{"formula": "Ca4Bi2AsPO12", "sg": "Cm", "xc": "OFR2", "energy of mixing ΔE_mix (reference states: Ca2BiAsO6 and Ca2BiPO6, both in space group Cmc21) [meV atom⁻¹]": 1.099}